triclinic MgCd$_3$TeSe$_3$ (P1) by MACE-MPA-0 (machine-learned potential) → mean atomic volume 31 A^3/atom
monoclinic Ba$_2$Nb$_2$O$_7$ (C2/m) by r2SCAN+rVV10 → mean atomic volume 20 A^3/atom